Q: What does r²SCAN+U+rVV10 give for ZnFe$_2$Cl$_8$ in C2/m, monoclinic?
A: The conduction-band effective mass is 14.00 m_e.

Task: estimate the r²SCAN+rVV10 result for Sr$_3$Ce$_2$ZrP$_6$ in C2/m, monoclinic.
Answer: conduction-band effective mass 1.20 m_e

Q: What does r²SCAN+rVV10 give for C$_2$H$_6$KN$_4$O$_4$P in Fdd2, orthorhombic?
A: The conduction-band effective mass is 10.00 m_e.

Task: estimate the r2SCAN result for Ca3AsN in Pnma.
Answer: conduction-band effective mass 0.45 m_e